We ran r²SCAN+rVV10 on neutral Sn_i in NbSnPt2S8 (space group C2/m) (24-atom supercell) and found that its largest displacement magnitude among host-lattice atoms is 0.568 Å.
We ran GGA-PBEsol on RbNa2SbO4 (space group I-42m) and found that its m_e* is 0.44 m0.
When neutral Vac_B (4-fold site) in CeNiB4 (space group I4/mmm) (24-atom supercell, referenced to the pure elements) is calculated with WC (remark: doubtful: it includes the strain energy of another functional's geometry), the defect formation enthalpy ΔH_f is 2.90 eV.
When a neutral O interstitial in BaRhBiO6 (space group P312) (27-atom cell) is calculated with r²SCAN+D3(BJ), the total magnetic moment per cell is 6 μB and the maximum local spin moment is 0.961 μB.
When Se substituting for I in BaTeI (space group C2/m) (1 in 10) is calculated with r²SCAN+D3(BJ) (remark: doubtful: the cells may be in different spin or electronic states, so their differences needn't come from the stated change), the theoretical widest gap in the density of states around E_F is 1.089 eV.
When neutral Vac_P (site 3 of 7) in ordered In0.5Ga0.5P0.875As0.125 (space group P1) (32-atom supercell, referenced to the pure elements) is calculated with GGA-PBEsol, the defect formation enthalpy ΔH_f is 2.08 eV.
When YFeAl4 (space group Pmma) is calculated with PET-OMat-S (machine-learned potential), the mean atomic volume is 17.2 Å³/atom.
When O_C in YCoC (space group P42/mmc) (site fraction 1/8) is calculated with GGA-PBEsol (remark: doubtful), the total magnetic moment per cell is 0.000 μB.
When P substituting for Se (next to 3 Pb and 3 Sn) in Pb2SnS2Se (space group P1) (1 in 6) is calculated with r²SCAN, the lattice parameter a is 5.975 Å, the b is 7.333 Å, the c-axis lattice parameter is 8.563 Å, the doped-site bond distance d_avg, averaged over the 6 nearest neighbours is 2.909 Å and the atomic volume change ΔΩ/Ω_0 is -1.202 %.
We ran mBEEF on neutral Vac_Rh in CrFe4Rh (space group F-43m) (24-atom supercell) and found that its electronic density of states near the Fermi level (within about 0.4 eV) is 1.001 states/eV per atom, its spin polarization near E_F is -4.53 %, its total magnetic moment per cell is 59.63 μB and its maximum local spin moment is 3.273 μB.
When Te substituting for S (site 1 of 4) in RbSbS2 (space group P-1) (1 in 16) is calculated with r²SCAN, the theoretical widest gap in the density of states around E_F is 1.976 eV and the theoretical E_LUMO − E_HOMO is 1.976 eV.
When Nb13Au3 (space group Pmmm) is calculated with r²SCAN, the electronic density of states near the Fermi level (within about 0.4 eV) is 1.027 states/eV per atom.